DFT results

When a near-interface Si vacancy bearing 2 H atoms in the HfO₂/Si(001) stack (3.1 Å into the Si from interface 1, the upper (001) face of Si against HfO2) is calculated with HISS (remark: one site in one model; shallow levels aren't counted; the passivant doesn't stay bonded at the defect; includes a wider rearrangement of the stack; its rebonding leaves an atom further out short of a bond; its depth differs with its charge), the energetically favored charge state with EF at the VBM of silicon is 4 e and the q(EF = EC), Si is -1 e.